{"formula": "Mg6SiGe2 (100)", "sg": "Immm, #71", "case": "film thickness 9.1 Å", "xc": "HSE06", "ionization energy [eV]": 4.06}
{"formula": "ordered Mg0.6Zn0.4O", "sg": "C2/m, #12", "xc": "SevenNet-l3i5 (machine-learned potential)", "lowest optical phonon at the zone centre (negative if imaginary) [cm⁻¹]": 129.6}
{"formula": "RbCdBr3", "sg": "Pm-3m, #221", "xc": "PBEsol", "remark": "doubtful", "hole mass (harmonic mean over directions) [m_e]": 0.464}
{"formula": "YRe2GeC", "sg": "Cmcm", "xc": "PET-OMat-S (machine-learned potential)", "bulk modulus [GPa]": 190}
{"formula": "3R-WS2", "sg": "R3m, #160", "xc": "PBE0", "calculated smallest direct gap [eV]": 3.084, "measured": "smallest direct gap = 2.06 eV (3R, 77 K, A exciton transition energy, exciton binding not added)"}
{"formula": "HfVS4", "sg": "P2/m, #10", "case": "freestanding sheet, 1-layer", "xc": "PBE+D3(BJ)", "formation energy [eV/atom]": -1.15}
{"formula": "Al2Ge2O7 (001)", "sg": "C2/c, #15", "case": "film thickness 9.1 Å", "xc": "PBEsol", "ionization energy [eV]": 7.98}
{"formula": "Ni2InBi (100)", "sg": "Pmn21, #31", "case": "film thickness 4.0 Å", "xc": "PBEsol", "work function [eV]": 4.07}
{"formula": "LaCo2Ge (11-20)", "sg": "R-3m, #166", "case": "film thickness 8.1 Å", "xc": "LDA", "density of states within about 0.2 eV of the Fermi level [states/eV per atom]": 1.053}
{"formula": "Ag", "sg": "R-3m", "case": "(0001) surface, 21.3 Å film", "xc": "PBEsol", "density of states within about 0.2 eV of the Fermi level [states/eV per atom]": 0.294}
{"formula": "Ga3P2As", "sg": "P3m1", "case": "(11-20) surface, 3.9 Å film", "xc": "PBEsol+D3", "ionization energy [eV]": 5.49}
{"formula": "ZnTe", "case": "(10-10) surface slab, slab thickness of about 7 Å", "xc": "PBEsol", "calculated band gap [eV]": 1.77}
{"formula": "PdNiGeSi (010)", "sg": "Pmc21, #26", "case": "film thickness 17.8 Å", "xc": "r2SCAN", "work function [eV]": 4.25}
{"formula": "B6P", "sg": "R-3m, #166", "case": "neutral V_P, periodic cell with 28 atoms", "xc": "PBE", "net spin moment of the cell [μB]": 0.996, "largest spin moment on one atom [μB]": 0.291}
{"formula": "Zr2Al", "sg": "I4/mcm, #140", "xc": "EAM (force field)", "volume [Å³/atom]": 21.4}
{"formula": "ordered CdS0.6Se0.2Te0.2", "sg": "R3m, #160", "xc": "r2SCAN", "remark": "doubtful: the gap is so narrow that the bands may be inverted", "hole mass (harmonic mean over directions) [m_e]": 0.278}